We ran WC on orthorhombic MnFe₂ (Fmmm) and found that its total magnetic moment per atom is 1.62 Bohr magnetons per atom.
We ran optB88-vdW on a (100)-oriented surface of tetragonal Rb₂CaCl₂I₂ (I4/mmm) (5.3 Å thick film) and found that its calculated Eg^dir is 4.338 eV.
We ran rVV10 on a (110)-oriented surface of cubic Mn₂FeGa (Fm3̄m) (8.2 Å thick film) (remark: doubtful: it includes the strain energy of another functional's geometry) and found that its surface energy per unit area is 2.13 J/m2.
When tetragonal NbMoRu₆ (P4/mmm) is calculated with MS-B86bl, the D(E) averaged from about 0.4 eV below to about 0.4 eV above EF is 1.005 states/eV per atom.
We ran r2SCAN meta-GGA on a (112̄0)-oriented surface of rhombohedral Zr₂Nb₂CN₃ (R3m) (4.8 Å thick film) and found that its surface energy per unit area is 2.81 J/m2.
We ran r2SCAN+SOC on Ga3Al4N3As4 (Imm2) and found that its D(E) averaged from about 0.4 eV below to about 0.4 eV above EF is 0.096 states/eV per atom.
We ran HSE06 hybrid DFT on a (112̄0)-oriented surface of hexagonal IrRhZn₄Si₂ (P6̄m2) (10.1 Å thick film) (remark: doubtful: it includes the strain energy of another functional's geometry) and found that its surface energy per unit area is 1.59 J/m2.
We ran HSE06 hybrid DFT on the (001) surface of LiLuS2 (I41/amd) (8.1 Å film) and found that its electron affinity is 2.78 eV.
We ran HSE06 hybrid DFT on rhombohedral LiGdS₂ (R3̄m) and found that its largest atomic spin magnetic moment is 6.863 Bohr magnetons.
We ran rVV10 on trigonal Hf₄PtSe₆Te₄ (P3m1) and found that its E_f is -0.92 eV atom⁻¹.
We ran r2SCAN meta-GGA on orthorhombic K₂TeIBr₃ (Fmm2) and found that its E_f is -1.32 eV atom⁻¹.
When a (001)-oriented surface of orthorhombic Sc₃Se₂S (Immm) (17.1 Å thick film) is calculated with r2SCAN meta-GGA, the calculated bandgap is 0.00 eV.
When the (010) surface of La2Cu2O5 (Pbam) (5.2 Å film) is calculated with DFT-LDA (remark: doubtful), the vacuum work function is 4.60 eV.
We ran r2SCAN meta-GGA on trigonal TlCoBiCl₆ (P312) and found that its volume per atom is 30.6 Å^3/atom.
When a (100)-oriented surface of orthorhombic Pd₂PtSn₂ (Cmc2₁) (6.5 Å thick film) is calculated with r2SCAN+D3(BJ)-ATM, the surface energy per unit area is 1.36 J/m2.
We ran GGA-PBEsol on a (100)-oriented surface of monoclinic Sr₄Sn₂Bi₅ (P2/m) (16.0 Å thick film) and found that its calculated bandgap is 0.00 eV.
When orthorhombic Ti₄NiAgAl₆ (Imm2) is calculated with SCAN+rVV10, the D(E) averaged from about 0.4 eV below to about 0.4 eV above EF is 0.642 states/eV per atom.
When a (101̄1)-oriented surface of trigonal BaBi₂O₆ (P3̄1m) (7.4 Å thick film) is calculated with HSE06 hybrid DFT, the VBM depth below vacuum is 7.61 eV.
We ran GGA-PBEsol on hexagonal MgYCu (P6̄2m) and found that its bulk modulus B0 is 65 GPa.
When the point defect Pd(Al) in Heusler NbRu₂Al (substitution level 1/8) is calculated with BEEF-vdW, the D(E) averaged from about 0.4 eV below to about 0.4 eV above EF is 0.427 states/eV per atom.
When a (0001)-oriented surface of rhombohedral IrPt₃Sb₈ (R3̄) (3.7 Å thick film) is calculated with MS-B86bl, the vacuum work function is 4.46 eV.
We ran r2SCAN meta-GGA on the (11-20) surface of SrY2S3 (P-3m1) (7.9 Å film) and found that its calculated bandgap is 0.00 eV.
When the (101) surface of MoCr8 (I4/mmm) (8.1 Å film) is calculated with HSE06 hybrid DFT, the calculated bandgap is 0.00 eV.
When the point defect Nb(Ir)⁰ in tetragonal Ta₂NbIr (P4₂/mmc) (32-atom supercell, elemental reference states) is calculated with GGA-PBEsol, the defect formation enthalpy ΔHf is 2.03 eV.